DFT results

Formula & Space group & Case & Method & Remark & Result & observed \\
\hline
SiC & P-6m2 & started as P-6m2 & PET-OMat-S (machine-learned potential) & doubtful: it includes the strain energy of another functional's geometry & formation energy 0.23 eV per atom & SiC (cubic, beta, F-43m): formation enthalpy -65.3 kJ/mol (298.15 K) \\
Fe7Co & Im-3m & - & r²SCAN & - & lattice constant a 5.697 Å; density 8.079 g/cm³; mean distance to the nearest neighbour 2.467 Å; shortest distance from Fe to its first shell of neighbours 2.467 Å; longest distance from Fe to its first shell of neighbours 2.467 Å & - \\
Fe2Pt3PdNi2 & Pmm2 & - & PBEsol & - & volume 13.1 Å³ per atom & - \\
cubic quadruple perovskite NdMn7O12 & - & - & PBE+U & - & volume 10.8 Å³ per atom & - \\